DFT results

neutral loss of OH on electron ionization of gaseous SiCl(OH)3 (products: SiCl(OH)2⁺ + OH + 2 e⁻) was studied in B2GP-PLYP-D3(BJ)//ωB97X-D3(BJ) (remark: not checked against measurements), where its thermodynamic threshold (T = 0 K) equals 12.81 eV.